First-principles data

DFT (r2SCAN) predicts that Ga<sub>2</sub>AlAsSb<sub>2</sub> (#156) (+1.5% strain applied along the [0001] axis) has a mean atomic volume of 27.3 A^3/atom. DFT-PBEsol gives HfRh<sub>2</sub>Ga (#139) a mean atomic volume of 15.1 A^3/atom. DFT (r2SCAN) gives RbLiZnF6 (P312) (-0.75% uniaxial strain along [0001]) an average transverse strain of 0.221 %. r2SCAN+D3(BJ) predicts that ZrAs<sub>2</sub>O<sub>6</sub>F<sub>2</sub> (#164) has a minimum optical phonon frequency ω<sub>min</sub> at the Γ point (imaginary modes negative) of -38.24 cm^-1. PBE0+SOC predicts that HgPbS2 (P-4m2) has a calculated E<sub>g</sub> (direct) of 2.200 eV. DFT-PBEsol gives RbCdYCl<sub>6</sub> (#149) (remark: doubtful) a hole eff. mass (directional harmonic avg.) of 4.939 m_0. TM gives WRh<sub>5</sub> (#189) a mean atomic volume of 14.0 A^3/atom. hybrid DFT (HSE06) gives Hf<sub>2</sub>Zr<sub>2</sub>C (#164) (remark: without LO-TO splitting) a highest Γ-point phonon frequency of 576 cm^-1. PET-OMAD-S (machine-learned potential) gives AlGaAsSb (R3m) a mean atomic volume of 25.9 A^3/atom. MACE-MPA-0 (machine-learned potential) gives CdZn<sub>3</sub>O<sub>4</sub> (#115) (+1% strain applied along the [001] axis) a minimum optical phonon frequency ω<sub>min</sub> at the Γ point (imaginary modes negative) of 65.92 cm^-1. DFT-PBEsol gives Hf<sub>4</sub>SnC<sub>2</sub>Se (#187) (remark: doubtful) a ρ<sub>ph</sub>(300 K) along c of 54.20 micro-ohm cm. hybrid DFT (HSE06) predicts that magnesium fluorotitanate (MgTiF<sub>6</sub>) (#12) has a calculated band gap of 6.89 eV.